First-principles data

compound; symmetry; method; result
MoPd6Ag; P4/mmm; DFT-r2SCAN; cell volume per atom 15.1 Å³ per atom
BaNiIrP₂; I4̄m2, No. 119; DFT-r2SCAN; "interband part of Im ε(ω) at a photon energy of 3 eV 9.1; interband part of Im ε(ω) at a photon energy of 5 eV 6.2"